Calculated properties

At the DFT (r2SCAN) level, P migration by the interstitial mechanism in Si2N2O (orthorhombic, charge -1) (remark: this method missed its lab check) shows a migration barrier (along [0 0 1]) of 1.48 eV.
At the DFT (r2SCAN) level, a (001)-oriented tetragonal MgHgS2 surface (space group P-4m2, No. 115) (terminated by half a layer of Hg over S, from the bulk band edges) shows an electron affinity of 4.67 eV.
According to DFT (r2SCAN), a (010)-oriented monoclinic RuAsTe surface (space group P21/c, No. 14) (terminated by As over Te, from the bulk band edges) has an ionization potential of 5.34 eV.
At the r²SCAN with HSE06 band edges level, a H interstitial defect (H_i) in orthorhombic Ag2BiSbSe4 (space group Imma, No. 74) (in the growth that favours it most) shows a formation energy with Fermi level at valence band top (charge +1) of 1.33 eV and a formation energy with Fermi level at valence band top (charge -1) of 2.41 eV.
According to r²SCAN with HSE06 band edges, antisite Sr on the Ca sublattice (SrCa) in double perovskite Sr2CaWO6 (space group P21/c, No. 14) (remark: further charges may be stable) has a transition level above valence band (+1/0) of 1.03 eV and a transition level below conduction band (+1/0) of 3.60 eV.
At the r²SCAN with HSE06 band edges level, a Cl-on-O substitution (ClO) in rhombohedral La3YO6 (space group R-3, No. 148) (site 18f at 0.03 0.21 0.41) shows a transition level above valence band (+1/0) of 4.77 eV and a transition level below conduction band (+1/0) of 0.61 eV.
According to r²SCAN+rVV10, orthorhombic SrYAuSe3 (space group Pnma, No. 62) has a volume of 25.0 Å³ per atom.
According to DFT (r2SCAN), a (001)-oriented orthorhombic Y3Ge7 surface (space group Cmmm, No. 65) (terminated by Ge (out of 5 Ge) over Y3Ge2 and, on the other side, terminated by 4 Ge (out of 5 Ge) over Y3Ge2) has a mean surface energy of 1.02 J/m² and a mean tensile surface stress averaged over directions of 0.7 N/m.
At the r²SCAN with HSE06 band edges level, S vacancy in Ag2InBS4 (space group I-4) (in the growth that favours it most) shows a formation energy with Fermi level at valence band top (charge +2) of 0.27 eV, a formation energy with Fermi level at valence band top (charge +1) of 1.68 eV and a formation energy with Fermi level at valence band top (charge 0) of 1.15 eV.
According to r²SCAN with HSE06 band edges, a Zr vacancy (VZr) in rhombohedral Ba2Zr7O16 (space group R-3, No. 148) (site 18f at 0.0 0.37 0.88, in the growth that favours it most) has a formation energy with Fermi level at valence band top (charge -4) of 13.68 eV.
According to DFT (r2SCAN), a (100)-oriented orthorhombic CaZn2In surface (space group Pmma, No. 51) (terminated by half a layer of Zn over CaZnIn) has a work function of 3.80 eV.
According to r²SCAN+rVV10, a (001)-oriented triclinic Tb6IrBr10 surface (space group P-1, No. 2) (terminated by Br over Br and Br) has a surface energy of 0.21 J/m².